Compound & Symmetry & Case & Method & Result \\
\hline
HgZn3Te4 & P3m1 & - & SevenNet-l3i5+D3(BJ) (machine-learned potential) & C44 12.78 GPa; Poisson's ratio ν_H in the Hill approximation 0.355; longitudinal sound velocity v_l (polycrystalline) 3.228 km/s; shear sound speed (polycrystalline) 1.531 km/s; Θ_D (elastic) 165.2 K \\
Ag3Au5 & I4/mmm & -1% biaxial strain in the (110) plane & PBE & total energy per atom referenced to zero strain 1.013 meV/atom; avg. in-plane stress (+ = tension) -0.973 GPa \\